Simulation summary

Crystal; Space group; System; Method; Remark; Defect formation enthalpy ΔHf [eV]
body-centered tetragonal zinc(II) oxide; -; neutral O interstitial, +3% biaxial (001) strain, 32-atom supercell, O-rich conditions; optB86b-vdW; doubtful: it includes the strain energy of another functional's geometry; 1.1
orthorhombic ordered In0.5Al0.5P0.75As0.25; Amm2, #38; neutral In-on-Al antisite defect (next to 4 P), 32-atom supercell, referenced to the pure elements; MACE-MPA-0 (machine-learned potential); -; 0.7
monoclinic ordered Hf0.5Zr0.25Ti0.25O2; P2, #3; neutral Ti-on-Hf antisite defect (site 2 of 2), 36-atom supercell, referenced to the pure elements; revTPSS; doubtful: it includes the strain energy of another functional's geometry; 1.6
monoclinic ordered Hf0.25Zr0.25Ti0.5O2; P2, #3; neutral O-site vacancy (site 1 of 4), 24-atom supercell, referenced to the pure elements; WC; doubtful: it includes the strain energy of another functional's geometry; 6.0
tetragonal YSc2InN4 (yttrium scandium indium nitride); I-4m2, #119; neutral In-site vacancy, 32-atom supercell, referenced to the pure elements; DFT (PBEsol); -; 4.5
tetragonal Sr2ScVO6 (strontium scandium vanadium oxide); I4/m, #87; neutral O-site vacancy (6-fold site), 30-atom supercell, referenced to the pure elements; DFT (PBE); -; 3.6
trigonal InGa2As3 (indium gallium arsenide); P3m1, #156; neutral Ga-on-As antisite defect (site 3 of 6), 36-atom supercell, referenced to the pure elements; MACE-MPA-0+D3(BJ) (machine-learned potential); -; 1.3
triclinic ordered K2NaAlAs1.5P0.5; P1, #1; neutral As-on-Al antisite defect, 24-atom supercell, referenced to the pure elements; PBEsol+D3; doubtful: it includes the strain energy of another functional's geometry; 1.7